First-principles data

Si-terminated fluorite CoSi2(111) / MnP-type NiSi(010) junction, listed from the bottom up, matched at 9:4 surface cells, strained by up to 2.3%, each crystal's close-packed rows turned from the last one's by 14°
functional: r²SCAN
remark: an idealized interface
sum of net atomic Bader charges in the bottom CoSi2 per unit area: 0.5 e/nm²
Q_Bader/A of the upper NiSi: -0.5 e/nm²